| Formula | Symmetry | Functional | Remark | ΔE_f [eV per atom] |
|---|---|---|---|---|
| ScHfV2P2 | I4mm | OFR2 | - | -1.12 |
| IrCuIn2 | Pmmm | PET-MAD-S 1.6 (machine-learned potential) | - | -0.05 |
| YLuHgO2 | I4mm | GGA-PBEsol | - | -2.57 |
| Ti4In3 | P6/mmm | optB88-vdW | - | 0.02 |
| MgYAlGe2 | P3m1 | DFT-LDA | - | -0.51 |
| Ti3Ir2In3 | P-62m | HSE | doubtful: it includes the strain energy of another functional's geometry | -0.65 |
| LaSe2 | Immm | PET-OMat-S (machine-learned potential) | - | -1.71 |
| Rb2NaAuO | P4/mmm | HSE | - | -0.69 |
| HfPt2SSe5 | P3m1 | r2SCAN+D3(BJ) | - | -0.81 |
| LaAlSi2 | P-3m1 | RPA@r2SCAN | - | -0.51 |
| MgAg2TiS4 | I-42m | vdW-DF3-opt1 | - | -0.94 |
| ScGaAl2N4 | P2/m | HSE | - | -1.19 |